Crystal  Space group  Case  Method  Result
ZnY2SrO5  P2_1/m  -  r²SCAN  heat of formation -3.1 eV atom⁻¹
Mn3SrS4  P2/c  -  r²SCAN  magnetic moment 0.0 μ_B/atom
NiTa2C2 (110) surface  I4/mmm  no spin  r²SCAN  WF 4.1 eV
TiHf2O5  Cmcm  -  r²SCAN+U  ρ_calc 7.33 g/cm^3; energy above the convex hull of competing phases 68 meV per atom
LiMn2FeTe4  I-42m  -  HSE06  computed minimum direct band gap 1.47 eV
Al3Ni3Ge4  Im-3m  -  r²SCAN  volume per atom 15 Å^3/atom
Mo2NiO6  P4_2/mnm  -  r²SCAN+U  ρ_calc 5.83 g/cm^3; energy above the convex hull of competing phases 21 meV per atom
Mn2HfH2  I-4  -  r²SCAN  incompressibility 67 GPa